[r2SCAN+DMFT at 600 K with a fixed double counting, paramagnetic] Fe2Co3Ga (P-3m1): theoretical paramagnetic-phase band gap from dynamical mean-field theory = 0.0 eV, maximum DMFT instantaneous local moment √⟨m_z²⟩ = 2.76 Bohr magnetons, maximum persistent local magnetic moment along one axis in the paramagnetic state (DMFT) = 2.55 Bohr magnetons